Calculated properties

the reaction CH3NH* → CH3N* + H* on Al/Ni-terminated NiAl(110) by optB88-vdW//rev-vdW-DF2 (remark: the same calculation in rev-vdW-DF2 missed its lab check) => forward activation barrier from the adsorbed reactant 0.84 eV
isolated neutral Cd–Sn diatomic system, lowest electronic state found, spin-unrestricted by scalar-relativistic r2SCAN => net number of unpaired spins at a separation of 0.9 Å 0.00, net number of unpaired spins at a separation of 1 Å 0.00, net number of unpaired spins at a separation of 1.1 Å 0.00, net number of unpaired spins at a separation of 1.2 Å 2, net number of unpaired spins at a separation of 1.3 Å 2, net number of unpaired spins at a separation of 1.4 Å 2
reaction CH2CH* → CH2C* + H* on Ru/Si-terminated CsCl-type RuSi(110) by harmonic transition-state theory on RPBE//rev-vdW-DF2 => log₁₀ of the forward rate constant kf (s⁻¹) at 200 °C 10.8, log₁₀ of the forward rate constant kf (s⁻¹) at 300 °C 11.2, log₁₀ of the forward rate constant kf (s⁻¹) at 400 °C 11.5, log10 kb (s⁻¹ per site, unit coverages) at 300 °C 10.8
rutile germanium(IV) oxide, Ti substitutional on Ge (Ti_Ge), charge 0, atom: Ge with 6 O at 1.87 to 1.91 Å, 2.9 Å from the defect by r2SCAN ΔSCF (remark: such values missed their lab check) => Ge 2p core-level shift relative to the perfect crystal -0.04 eV, initial-state contribution to the Ge 2p core-level shift relative to the perfect crystal -0.02 eV, core-hole screening component of the germanium 2p XPS chemical shift vs. the defect-free crystal -0.02 eV
elementary step SiCl2I* → SiClI* + Cl* on the Si-terminated (011) surface of IrSi (axes b < a < c) by rev-vdW-DF2 => stretched Si-Cl bond length in the TS geometry (bond breaking) 2.35 Å, magnitude of the imaginary frequency at the transition state in the rigid-slab approximation 7 1/cm, net atomic Bader charges summed over the adsorbate in the transition state 0.09 e, ZPE correction to the forward barrier -0.02 eV
amorphous In-Ga-Zn-O (In:Ga:Zn = 4:2:3), O atom (bonded to 2 In and 1 Zn; 3.08 Å from the defect) at interstitial H (charge -1; as H on metal; nearest metals In at 1.8 Å, In at 2.0 Å, Ga at 2.8 Å, Zn at 3.3 Å and Zn at 3.4 Å) by DFT (r2SCAN) (remark: not checked against measurements; a learned potential made the glass; usually not the lowest form at this charge; includes a lasting rearrangement of the glass; without the cell's charged background, about 0.2 eV higher per unit of positive charge; with the core hole its sign may differ) => O 1s BE shift (initial state only) vs. mean O BE of the defect-free film -0.35 eV, O 1s binding energy shift in the initial-state approximation, relative to the same atom without the defect 0.01 eV
short-circuited Pt(001)/BaTiO3(001)/Pt(001) capacitor with a tetragonal P4mm film, 16 cation planes thick, ending in TiO2 below and BaO above, fcc Pt strained to fit the film, abrupt single-domain model, polarized toward the top interface by TASK on r2SCAN+rVV10 geometries (remark: not checked against measurements) => out-of-plane internal field E_int in the film (positive if parallel to the polarization) 2.1 MV/cm
ZrNi4P2 in P42/mnm, r2SCAN structure by r2SCAN with spin–orbit coupling + Boltzmann transport with a constant mean free path (remark: the same calculation in r2SCAN missed its lab check) => Hall carrier density at 295 K from the absolute value of the average Hall coefficient 12.9 ×10²² cm⁻³, Hall mobility per nm of mean free path at 295 K 0.394 cm2/V·s
ZrF4(-111) in the β phase, reaction Zr(hfac)* + F* + Hhfac(g) → Zr(hfac)2* + HF(g) at a top Zr atom (originally bonded to 6 F), 1.80 nm² cell by r2SCAN+rVV10 (remark: not checked against measurements) => ΔE_uptake of the ligand 0.12 eV
a-InGaO (In:Ga = 1:1), mean spectrum of 8 random O atoms, defect-free, quenched sample 4, 1 eV broadening, energy scale calibrated to ZnO's measured peak by r2SCAN with a full core hole (remark: not checked against measurements; a learned potential made the glass) => X-ray absorption cross-section σ at O K-edge peak 1 of 2 0.89 Mb, O K-edge XANES peak height (absolute cross section, 2nd of 2 peaks) 0.85 Mb
amorphous InGaZnO4 of low density (5.24 g/cm³), O atom (bonded to 1 In and 2 Zn; 3.70 Å from the defect) at an O vacancy (charge 0; the missing O was bonded to 1 In and 3 Zn; nearest metals Zn at 1.8 Å, In at 1.9 Å, Zn at 2.3 Å and Zn at 2.7 Å) by HSE06 on r2SCAN geometries (remark: such values missed their lab check; a learned potential made the glass; the sign means little, as η is near 1) => NQCC C_Q for ¹⁷O 4.55 MHz
the hcp Ru(0001) / 7 atomic planes of N-terminated rock-salt TiN(111) / bcc Mo(110) junction, listed from the bottom up, matched at 15:12:14 surface cells, strained by up to 3.8%, each crystal's close-packed rows turned from the last one's by 19° then 0° by DFT-PBEsol (remark: the same calculation in r2SCAN missed its lab check; an idealized interface) => adhesion energy Wad between the bottom Ru and the TiN film 3.26 J/m^2, work of adhesion between the TiN and the upper Mo 5.49 J/m^2
Mo(HBr)NBr2/β-Mo2N(001) (mixed Mo/N termination) by rev-vdW-DF2 (remark: a bond is so stretched that an adsorbate may be little more than its pieces; some starts fell apart, so it may be short-lived) => Bader charge on the adsorbate (net) -0.94 e, change in work function due to adsorption of one adsorbate per 1.08 nm² 0.01 eV, harmonic ν_max of the adsorbate 1655 1/cm
C2H2 on the Al-terminated (110) surface of Al3Ta by rev-vdW-DF2 => ZPE change on adsorption 0.08 eV, Bader charge on the adsorbate (net) -1.71 e, change in work function due to adsorption of one adsorbate per 1.4 nm² -0.07 eV, harmonic ν_max of the adsorbate 2967 1/cm
the reaction SiH2Cl* → SiHCl* + H* on Si-terminated C49-TiSi2(021) (axes a < c < b) by r2SCAN+rVV10//rev-vdW-DF2 (remark: not checked against measurements) => reaction energy with each species adsorbed separately -0.27 eV
Mo2 cluster adsorbed on clean GaAs(110), lowest form found, including any reaction with the surface by r2SCAN+rVV10 (remark: it reacts with the surface, and a lower structure may well be missing) => shortest Mo-Mo distance in the cluster 2.23 Å, d_min(As_surf) 2.52 Å, net Bader charge of the cluster 1.01 e, net spin magnetization of the cluster by Hirshfeld partitioning 0.0 μ_B, adhesion energy of the cluster to the support, without cluster relaxation energy (positive = attractive) 4.56 eV
InNiY in P-62m, r2SCAN structure by DFT (r2SCAN) => ballistic-limit conductance per cross-sectional area, current crossing the (0001) plane 0.632 ×10¹⁵ S/m², ballistic-limit conductance per cross-sectional area, current crossing the (10-10) plane 0.408 ×10¹⁵ S/m², ballistic-limit conductance per cross-sectional area, current crossing the (11-20) plane 0.412 ×10¹⁵ S/m², ballistic-limit conductance per cross-sectional area, current crossing the (10-11) plane 0.646 ×10¹⁵ S/m²
2H-aluminium nitride, H interstitial defect (H_i), net spin 0 μB at charge +1 and 1 μB at charge 0, in a metastable form at charge +1 by r2SCAN + one-dimensional multiphonon theory with HSE06 coupling (remark: one charge is never the lowest (negative U); the carrier changes its orbital on the way; one vibration describes it poorly; from an extrapolated curve; other routes probably dominate; such values missed their lab check badly, and real capture can be far faster) => σn(T = 300 K) for direct multiphonon capture of an electron at a defect of charge +1 5.3e-15 cm²
rutile TiO2–HfO2 with (110) superlattice ordering, 1 and 1 cation planes in turn, stress-free, space group Pm, the ideal rutile cell's axes a ≤ b, single domain at 0 K and fixed strain by DFT-PBEsol (remark: the same calculation in r2SCAN+rVV10 missed its lab check; the cell is polar, so this may be a frozen ferroelectric's response; undoped rutile TiO2 comes out much too soft) => mean zero-frequency dielectric permittivity ε(0) 69.0, out-of-plane εs 45.7, static relative permittivity along the a axis 36.5, static dielectric constant along b 36.5, static k value in the c direction 134
wurtzite AlN with 4.17% Ca on the cation sublattice and 4.17% O on the anion sublattice, stress-free, one quasi-random Al46Ca2N46O2 cell, uniform polarization reversal through the layered hexagonal structure by DFT-PBEsol (remark: the same calculation in r2SCAN+rVV10 missed its lab check; real films switch at far lower fields) => intrinsic coercive field for forward switching, from the steepest slope of the energy path 24.8 MV/cm, intrinsic coercive field from the maximum slope of the switching path, backward 25.1 MV/cm
PH3* on Cu(111) by RPBE//rev-vdW-DF2 (remark: the same calculation in rev-vdW-DF2 missed its lab check) => ΔE_ads (negative for stable adsorption) -0.26 eV
gas-phase F atom loss from CaF⁺ to form Ca⁺ by ωB97M-V//ωB97X-D3(BJ) (remark: not checked against measurements) => ΔE_diss(0 K) 5.77 eV
the aqueous equilibrium [Ce(H2O)8]³⁺ + Cl⁻ ⇌ [CeCl(H2O)7]²⁺ + H2O by PBE0-D3(BJ)/SMD//B3LYP-D4 with no outer waters (remark: the same calculation in ωB97M-V/SMD missed its lab check; the method's mean absolute error on like measurements is 8.8 log units) => decadic logarithm of the complexation constant at 25 °C 6.2
isolated neutral Sc–Re diatomic system, lowest electronic state found, head-on collision, by centre-of-mass energy by scalar-relativistic Hartree-Fock (remark: not checked against measurements) => minimum approach distance at an energy of 300 eV 0.846 Å, minimum approach distance at an energy of 1000 eV 0.622 Å, minimum approach distance at an energy of 3000 eV 0.4427 Å